First-principles data

YScSi2H2 (#38) by r²SCAN -> heat of formation -0.69 eV per atom
Li2Mg2In3P5 (#119) by r²SCAN+rVV10 -> heat of formation -0.59 eV per atom
EuSn3I8 (#166) by r²SCAN+rVV10 -> heat of formation -0.85 eV per atom
SrBrO2(ClO2) (#8) by r²SCAN -> heat of formation -0.84 eV per atom
SrSbH (#11) by r²SCAN -> heat of formation -0.68 eV per atom
Li2RhIr (#62) by r²SCAN+rVV10 -> heat of formation -0.16 eV per atom
GaS (#166) by r²SCAN+rVV10 -> heat of formation -0.77 eV per atom [measured: GaS (P63/mmc): formation enthalpy = -50 kcal/mol (298 K)]
BaSrMgTeO6 (#216) by r²SCAN -> heat of formation -2.52 eV per atom